Mg3La(0001) surface in #194, d_slab = 10.5 Å by HSE06 (remark: doubtful: it includes the strain energy of another functional's geometry) -> specific surface energy 0.76 J/m²
ordered LaP0.5As0.5(11-20) surface in #166, d_slab = 8.5 Å by vdW-DF-C09 (remark: doubtful: it includes the strain energy of another functional's geometry) -> specific surface energy 1.39 J/m²
CsIBr2 in R-3m, (11-20) surface, 12.8 Å film by HSE06 -> specific surface energy 0.05 J/m²
Pd2Au3Sn2(100) surface in #12, d_slab = 13.8 Å by LDA (remark: doubtful: it includes the strain energy of another functional's geometry) -> specific surface energy 1.23 J/m²
TaCo3 in I4/mmm, (100) surface, 3.6 Å film by GGA-PBEsol -> specific surface energy 3.07 J/m²
RhSn4(100) surface in #125, d_slab = 12.6 Å by GGA-PBEsol -> specific surface energy 1.05 J/m²
YAuSi(10-10) surface in #189, d_slab = 6.0 Å by PET-OMat-S (machine-learned potential) -> specific surface energy 1.35 J/m²
Cs2MoOCl5(100) surface in #107, d_slab = 14.3 Å by HSE06 -> specific surface energy 0.08 J/m²